Computed values

With r2SCAN+D3(BJ), we obtain for Li2MgCuF6 in P4/mmm a formation energy from the elements of -2.74 eV per atom.